Computed values

r2SCAN gives the (100) surface of Sc3Ir2Cu (Cmmm) (9.1 Å film) a surface energy of 1.60 J/m².